Computed values

Within LAK on r²SCAN geometries, an O atom (bonded to 1 In, 1 Ga and 1 Zn; 3.27 Å from the defect) at an O vacancy holding one H (charge -1; as H on metal; the missing O was bonded to 1 Ga and 3 Zn; nearest metals Ga at 1.7 Å, Zn at 1.8 Å, Zn at 2.1 Å, Ga at 3.7 Å and In at 3.7 Å) in underdense amorphous InGaZnO₄ of density 4.75 g/cm³ (remark: such values missed their lab check; a learned potential made the glass; it may ionize in a larger cell; metals trap two of the electrons, and in HSE06 such forms are almost never as stable as charge +1) is found to have a C_Q(¹⁷O) of -3.07 MHz.